When the gas-phase reaction GaH2(OEt) → GaH2(OH) + C2H4 is calculated with transition-state theory on CCSD(T)//PBE0-D3(BJ) (remark: not checked against measurements), the log10 k_uni (s⁻¹) in the high-pressure limit at 200 °C is -16.2, the log10 k_uni (s⁻¹) in the high-pressure limit at 300 °C is -11.0 and the log10 k_uni (s⁻¹) in the high-pressure limit at 400 °C is -7.4.
We ran transition-state theory on ωB97M(2)//PBE0-D3(BJ) on the gas-phase reaction GeMe3(OtBu) → GeMe3(OH) + Me2C=CH2 (remark: not checked against measurements) and found that its log10 k_uni (s⁻¹) in the high-pressure limit at 200 °C is -13.4, its log10 k_uni (s⁻¹) in the high-pressure limit at 300 °C is -8.6 and its log10 k_uni (s⁻¹) in the high-pressure limit at 400 °C is -5.3.
When the gas-phase reaction PH2(NMe2) → PH3 + MeN=CH2 is calculated with transition-state theory on r2SCAN-D4//PBE0-D3(BJ) (remark: not checked against measurements), the log10 k_uni (s⁻¹) in the high-pressure limit at 200 °C is -18.6, the log10 k_uni (s⁻¹) in the high-pressure limit at 300 °C is -13.0 and the log10 k_uni (s⁻¹) in the high-pressure limit at 400 °C is -9.1.
We ran transition-state theory on ωB97M-V//PBE0-D3(BJ) on the gas-phase reaction GeH3(NEt2) → GeH3(NHEt) + C2H4 (remark: not checked against measurements) and found that its log10 k_uni (s⁻¹) in the high-pressure limit at 200 °C is -16.6, its log10 k_uni (s⁻¹) in the high-pressure limit at 300 °C is -11.3 and its log10 k_uni (s⁻¹) in the high-pressure limit at 400 °C is -7.7.
When the gas-phase reaction P(OtBu)3 → P(OH)(OtBu)2 + Me2C=CH2 is calculated with transition-state theory on ωB97M(2)//PBE0-D3(BJ) (remark: not checked against measurements), the log10 k_uni (s⁻¹) in the high-pressure limit at 200 °C is -9.8, the log10 k_uni (s⁻¹) in the high-pressure limit at 300 °C is -5.7 and the log10 k_uni (s⁻¹) in the high-pressure limit at 400 °C is -2.7.
We ran transition-state theory on r2SCAN-D4//PBE0-D3(BJ) on the gas-phase reaction GaH2(nPr) → GaH3 + propene (remark: not checked against measurements; the saddle lies below the separated products) and found that its log10 k_uni (s⁻¹) in the high-pressure limit at 200 °C is 0.8, its log10 k_uni (s⁻¹) in the high-pressure limit at 300 °C is 2.9 and its log10 k_uni (s⁻¹) in the high-pressure limit at 400 °C is 4.4.
We ran transition-state theory on ωB97M-V//PBE0-D3(BJ) on the gas-phase reaction ZnH(NiPr2) → ZnH2 + iPrN=CMe2 (remark: not checked against measurements) and found that its log10 k_uni (s⁻¹) in the high-pressure limit at 200 °C is -4.7, its log10 k_uni (s⁻¹) in the high-pressure limit at 300 °C is -1.5 and its log10 k_uni (s⁻¹) in the high-pressure limit at 400 °C is 0.7.
We ran transition-state theory on PBE0-D3(BJ) on the gas-phase reaction Ge(OEt)4 → Ge(OH)(OEt)3 + C2H4 (remark: not checked against measurements) and found that its log10 k_uni (s⁻¹) in the high-pressure limit at 200 °C is -14.0, its log10 k_uni (s⁻¹) in the high-pressure limit at 300 °C is -9.1 and its log10 k_uni (s⁻¹) in the high-pressure limit at 400 °C is -5.6.
When the gas-phase reaction TaF4(OEt) → TaHF4 + MeCHO is calculated with transition-state theory on CCSD(T)//PBE0-D3(BJ) (remark: not checked against measurements; the saddle lies below the separated products), the log10 k_uni (s⁻¹) in the high-pressure limit at 200 °C is -8.7, the log10 k_uni (s⁻¹) in the high-pressure limit at 300 °C is -4.8 and the log10 k_uni (s⁻¹) in the high-pressure limit at 400 °C is -2.1.
We ran transition-state theory on ωB97M-V//PBE0-D3(BJ) on the gas-phase reaction AsH2(NEtMe) → AsH2(NHMe) + C2H4 (remark: not checked against measurements) and found that its log10 k_uni (s⁻¹) in the high-pressure limit at 200 °C is -17.2, its log10 k_uni (s⁻¹) in the high-pressure limit at 300 °C is -11.8 and its log10 k_uni (s⁻¹) in the high-pressure limit at 400 °C is -8.0.
We ran transition-state theory on CCSD(T)//ωB97M-V on the gas-phase reaction SeH(CF3) → Se + CHF3 (remark: not checked against measurements; the products need a change of spin) and found that its log10 k_uni (s⁻¹) in the high-pressure limit at 200 °C is -16.0, its log10 k_uni (s⁻¹) in the high-pressure limit at 300 °C is -11.0 and its log10 k_uni (s⁻¹) in the high-pressure limit at 400 °C is -7.4.
We ran transition-state theory on CCSD(T)//PBE0-D3(BJ) on the gas-phase reaction La(NMe2)3 → LaH(NMe2)2 + MeN=CH2 (remark: not checked against measurements; the saddle lies below the separated products) and found that its log10 k_uni (s⁻¹) in the high-pressure limit at 200 °C is -1.4, its log10 k_uni (s⁻¹) in the high-pressure limit at 300 °C is 2.3 and its log10 k_uni (s⁻¹) in the high-pressure limit at 400 °C is 4.8.
We ran transition-state theory on CCSD(T)//PBE0-D3(BJ) on the gas-phase reaction CrO2(OiPr)2 → CrO2(OH)(OiPr) + propene (remark: not checked against measurements) and found that its log10 k_uni (s⁻¹) in the high-pressure limit at 200 °C is -10.8, its log10 k_uni (s⁻¹) in the high-pressure limit at 300 °C is -6.5 and its log10 k_uni (s⁻¹) in the high-pressure limit at 400 °C is -3.4.
When the gas-phase reaction P(NMe2)3 → PH(NMe2)2 + MeN=CH2 is calculated with transition-state theory on ωB97M-V//PBE0-D3(BJ) (remark: not checked against measurements), the log10 k_uni (s⁻¹) in the high-pressure limit at 200 °C is -16.9, the log10 k_uni (s⁻¹) in the high-pressure limit at 300 °C is -11.5 and the log10 k_uni (s⁻¹) in the high-pressure limit at 400 °C is -7.7.
When the gas-phase reaction PH2(NEtMe) → PH2(NHMe) + C2H4 is calculated with transition-state theory on CCSD(T)//PBE0-D3(BJ) (remark: not checked against measurements), the log10 k_uni (s⁻¹) in the high-pressure limit at 200 °C is -18.6, the log10 k_uni (s⁻¹) in the high-pressure limit at 300 °C is -13.0 and the log10 k_uni (s⁻¹) in the high-pressure limit at 400 °C is -9.1.
We ran transition-state theory on PBE0-D3(BJ) on the gas-phase reaction AlH2(NEt2) → AlH + HNEt2 (remark: not checked against measurements) and found that its log10 k_uni (s⁻¹) in the high-pressure limit at 200 °C is -16.0, its log10 k_uni (s⁻¹) in the high-pressure limit at 300 °C is -10.8 and its log10 k_uni (s⁻¹) in the high-pressure limit at 400 °C is -7.2.